compound & symmetry & method & remark & result \\
\hline
In2ZrF11 (indium zirconium fluoride) & Ibam & r2SCAN meta-GGA & - & NV (300 K) 3.4e+20 cm^-3; E(VB) − E(VB−1) in the spin channel of the valence-band maximum 0.00 eV; magnitude of the VBM offset between spin channels 0.04 eV \\
Ca3MgI2Br6 & C2/m & r2SCAN+rVV10 & - & absolute value of the nuclear quadrupole coupling constant of iodine 254 MHz; highest ν_NQR(I) 68.9 MHz \\
Mg(CH2N5)2·4H2O & P-1 & r2SCAN+rVV10 & - & electron DOS effective mass 6.5 mₑ; conduction band effective density of states Nc at 300 K 4.2e+20 cm^-3; gap to the next-higher conduction band 0.42 eV; hole effective mass 6.0 mₑ; effective hole mass for density of states calculations 8.5 mₑ; NV (300 K) 6.2e+20 cm^-3 \\
LaPdPt3B (lanthanum palladium platinum boride) & P6/mmm & r2SCAN meta-GGA & - & plasma frequency 3.83 eV; vF,rms 5.53 ×10⁵ m/s; ρ·λ 20.3 ×10⁻¹⁶ Ω m²; minimum plasma energy ħω_p 2.62 eV; ωp,max 5.51 eV; ρ × λ (best axis) 10.8 ×10⁻¹⁶ Ω m² \\
Nb5Ge (niobium germanide) & Cmmm & r2SCAN meta-GGA & - & interband ε2 at 3 eV 20; interband ε2 at 5 eV 15 \\
C7H14N4OS & P-1 & r2SCAN+rVV10 & - & EFG Vzz (O) 19.8 ×10²¹ V/m²; electric field gradient asymmetry η at the oxygen nucleus 0.60; absolute value of the nuclear quadrupole coupling constant of oxygen 12.3 MHz; highest ν_NQR(O) 3.47 MHz; EFG Vzz (S) 20.6 ×10²¹ V/m²; electric field gradient asymmetry η at the sulfur nucleus 0.71 \\
ScSnO2F & P4mm & r2SCAN meta-GGA & - & ab-plane effective electron mass 0.42 mₑ; effective electron mass in the c direction 0.33 mₑ \\
intermetallic CePdZn & Pnma & r2SCAN meta-GGA & - & shortest Pd–Zn bond length 2.68 angstrom; shortest Ce–Pd bond length 2.92 angstrom \\
Rb2Tl3OsO6 (rubidium thallium osmium oxide) & C2/m & r2SCAN meta-GGA & - & magnetization M 0.08 μ_B/atom \\
BaZn3F9 & P6/mmm & r2SCAN meta-GGA & - & plasma frequency 1.88 eV; vF,rms 2.28 ×10⁵ m/s; ρ·λ 35.4 ×10⁻¹⁶ Ω m²; minimum plasma energy ħω_p 1.42 eV; ωp,max 2.56 eV; ρ × λ (best axis) 19.3 ×10⁻¹⁶ Ω m² \\
intermetallic VPd3Pt2 & Cmmm & r2SCAN meta-GGA & - & average Bader charge of V 1.37 e; average Bader charge of Pd -0.14 e; average Bader charge of Pt -0.47 e \\
BaMg4Mn6O15 (barium magnesium manganese oxide) & Im-3m & r2SCAN+U & - & Ba 5d PDOS at EF (states/eV/Ba atom) 0.014; Mn 3d PDOS at EF (states/eV/Mn atom) 0.12; O 2p PDOS at EF (states/eV/O atom) 0.053 \\
YIr2PdB (yttrium iridium palladium boride) & P4/mmm & r2SCAN meta-GGA & - & formation energy from the elements -0.73 eV per atom \\
intermetallic Y5Ir2Ag2 & Cmce & r2SCAN meta-GGA & - & cell volume per atom 24.3 Å³/atom \\
CuFeAlO4 & C2221 & r2SCAN+U & - & average Bader charge of Cu 1.23 e; average Bader charge of Fe 1.94 e; average Bader charge of Al 2.56 e; average Bader charge of O -1.43 e \\
Ba2Zn(BO3)2 & R-3m & r2SCAN shifted to the HSE06 gap & - & refractive index n (λ → ∞) 1.82; high-frequency dielectric constant 3.30; real refractive index (589 nm) 1.84; birefringence Δn at long wavelengths 0.085; Δn at 589 nm 0.089; Vd 58 \\
Y2FeCrO6 & P21/c & r2SCAN+U & - & me* (19° from c*) 2.6 mₑ; electron effective mass along [010] 3.8 mₑ; me* (19° from [100]) 5.5 mₑ \\
intermetallic MgIn7 & Fm-3m & r2SCAN meta-GGA & metallic, and in good metals electrons carry most of the heat & electronic thermal conductivity from the Wiedemann–Franz law at 300 K 57 W m-1 K-1; B/G 5.95; vl 2.81 km s⁻¹; transverse speed of sound 1.04 km s⁻¹; Debye velocity 1.18 km s⁻¹; Debye temperature θD 120 K; minimum phonon thermal conductivity 0.32 W m-1 K-1 \\
intermetallic Ti6ZnAl2 & C2/m & r2SCAN meta-GGA & - & modulus of rigidity (G) 55.9 GPa; modulus of elasticity in tension 145 GPa; Poisson's ratio σ 0.30; density ρ 4.55 g/cc; bulk modulus 119 GPa; universal elastic anisotropy (AU) 4.8 \\
AuTi4N2S & P-6m2 & r2SCAN meta-GGA & - & Au 5d electron count per atom (filled states) 9.6; centre of gravity of the occupied Au 5d states with respect to the Fermi energy -4.72 eV; Ti 3d electron count per atom (filled states) 2.7; centre of gravity of the occupied Ti 3d states with respect to the Fermi energy -2.91 eV; N 2p electron count per atom (filled states) 4.2; centre of gravity of the occupied N 2p states with respect to the Fermi energy -5.62 eV \\
WMoSe3S & P3m1 & r2SCAN+rVV10 & - & electron DOS effective mass 1.2 mₑ; conduction band effective density of states Nc at 300 K 3.3e+19 cm^-3; gap to the next-higher conduction band 0.91 eV; hole effective mass 1.2 mₑ; effective hole mass for density of states calculations 1.0 mₑ; NV (300 K) 2.6e+19 cm^-3 \\
LaZr4N6 (lanthanum zirconium nitride) & Cmcm & r2SCAN meta-GGA & - & N 2p electron count per atom (filled states) 4.1; centre of gravity of the occupied N 2p states with respect to the Fermi energy -4.18 eV \\
intermetallic MgPtSn2 & P21/m & r2SCAN meta-GGA & - & Pt 5d PDOS at EF (states/eV/Pt atom) 0.22; Sn 5s PDOS at EF (states/eV/Sn atom) 0.13; Sn 5p PDOS at EF (states/eV/Sn atom) 0.23 \\
MoNi3Zn2 & P4/mmm & r2SCAN meta-GGA & - & shortest Ni–Zn bond length 2.49 angstrom; shortest Mo–Ni bond length 2.62 angstrom \\
NaIn2MoF8 (sodium indium molybdenum fluoride) & C2/m & r2SCAN+U & - & magnetisation μ0M 0.19 T \\
Tl5Sn3Br12 (thallium tin bromide) & P-62m & r2SCAN+rVV10 & - & N(EF) 0.38 per eV per atom \\
CsMgNpF6 (cesium magnesium neptunium fluoride) & Imma & r2SCAN+U & - & Cs 5p electron count per atom (filled states) 5.9; mean energy of the filled cesium 5p states measured from the valence band edge -8.27 eV; Np 6d electron count per atom (filled states) 0.9; mean energy of the filled neptunium 6d states measured from the valence band edge -6.23 eV; Np 5f electron count per atom (filled states) 4.2; mean energy of the filled neptunium 5f states measured from the valence band edge -0.20 eV \\
intermetallic ScZn2Sn & P4/mmm & r2SCAN meta-GGA & - & D(EF) with spin-orbit interaction 0.27 per eV per atom \\
intermetallic La4Ag2In5 & P2/m & r2SCAN meta-GGA & - & formation energy from the elements -0.50 eV per atom \\
NaCuNpBr6 (sodium copper neptunium bromide) & P-31c & r2SCAN+U+rVV10 & - & EFG Vzz (Na) -0.094 ×10²¹ V/m²; electric field gradient asymmetry η at the sodium nucleus 0.00; absolute value of the nuclear quadrupole coupling constant of sodium 0.238 MHz; highest ν_NQR(Na) 0.119 MHz; EFG Vzz (Cu) 0.27 ×10²¹ V/m²; electric field gradient asymmetry η at the copper nucleus 0.00 \\
HfTi2Pd4As4 (hafnium titanium palladium arsenide) & Pm & r2SCAN meta-GGA & - & plasma frequency 0.81 eV; vF,rms 1.81 ×10⁵ m/s; ρ·λ 146 ×10⁻¹⁶ Ω m²; minimum plasma energy ħω_p 0.58 eV; ωp,max 0.96 eV; ρ × λ (best axis) 94.3 ×10⁻¹⁶ Ω m² \\
Sn4OF6 & P212121 & r2SCAN meta-GGA & - & Sn 5s electron count per atom (filled states) 1.6; mean energy of the filled tin 5s states measured from the valence band edge -3.60 eV; Sn 5p electron count per atom (filled states) 1.0; mean energy of the filled tin 5p states measured from the valence band edge -3.07 eV; O 2p electron count per atom (filled states) 5.0; mean energy of the filled oxygen 2p states measured from the valence band edge -3.38 eV \\